hybrid DFT (HSE06) run on cubic BAs, substitutional Sb impurity at the B site, +1 charge state with 1 unpaired e⁻ (remark: from a small supercell, whose images affect the defect strongly) finished: distance from Sb to As (the 3 nearest As) = 2.47 Å, stretching force constant between Sb and As (the 3 nearest As) = 11.4 eV/Å², distance from Sb to As (the 4th nearest As) = 2.47 Å, stretching force constant between Sb and As (the 4th nearest As) = 13.1 eV/Å²